Simulation summary

According to r2SCAN+rVV10, the etch step (*NH)SiF3 + HCl(g) → *NH2 + SiClF3(g) (HCl breaking the last Si-N back bond) on (101) surface of α-cristobalite SiO2 with a single-silanol density of 4.9 nm⁻² (cell area 1.63 nm²) (remark: the reference surface relaxed to a lower form) has a HOMO level of the slab before the etch step (E_vac = 0) of -7.88 eV, a slab conduction band minimum (CBM) including surface states, relative to vacuum, before reaction of -1.61 eV, a vacuum-aligned highest occupied level of the product slab, free of gaseous products of -7.45 eV and a slab LUMO energy vs. vacuum after reaction, with any gas-phase product removed of -1.41 eV.